{"formula": "BaSiAs2", "sg": "I-42d", "xc": "HSE06", "theoretical band gap [eV]": 1.09}
{"formula": "InAlTe3", "sg": "Cc, No. 9", "xc": "r2SCAN+rVV10", "theoretical band gap [eV]": 1.27}
{"formula": "RaThBr6", "sg": "Cmme, No. 67", "xc": "HSE06", "theoretical band gap [eV]": 4.28}
{"formula": "Rb3Pt2Sc3S10", "sg": "Cm, No. 8", "xc": "r2SCAN", "theoretical band gap [eV]": 1.60}
{"formula": "YSnF7", "sg": "P21, No. 4", "xc": "HSE06", "theoretical band gap [eV]": 7.51}
{"formula": "Li2BaSiSe4", "sg": "Ama2, No. 40", "xc": "HSEsol", "theoretical band gap [eV]": 3.50, "expt.": "Li2BaSiSe4 (tetragonal, I-42m): band gap 2.47 eV"}
{"formula": "Sr2MnRuO6", "sg": "I4/m, No. 87", "xc": "HSE06", "theoretical band gap [eV]": 0.99}
{"formula": "UMoTcSb", "sg": "F-43m, No. 216", "xc": "PBE", "theoretical band gap [eV]": 0.00}
{"formula": "TiFe2", "sg": "I4/mmm, No. 139", "xc": "r2SCAN", "theoretical band gap [eV]": 0.00}
{"formula": "Rb2CuFeCl6", "sg": "I4/mmm", "xc": "HSE06", "theoretical band gap [eV]": 1.73}
{"formula": "copper monobromide", "sg": "P63/mmc, No. 194", "xc": "HSE06", "theoretical band gap [eV]": 2.09, "expt.": "CuBr (zinc blende, F-43m): band gap 3.07 eV (0 K, direct)"}
{"formula": "NiCoF4", "sg": "P21/c, No. 14", "xc": "r2SCAN", "theoretical band gap [eV]": 2.03}
{"formula": "SrGe2", "sg": "I41/amd", "xc": "r2SCAN", "theoretical band gap [eV]": 0.00}
{"formula": "Co2CrI6", "sg": "Pnnm", "xc": "r2SCAN+U+rVV10", "theoretical band gap [eV]": 1.10}
{"formula": "LiYSe2", "sg": "I41/amd, No. 141", "xc": "HSE06", "theoretical band gap [eV]": 2.38}
{"formula": "TlHgF3", "sg": "Pnma, No. 62", "xc": "HSE06", "theoretical band gap [eV]": 2.42}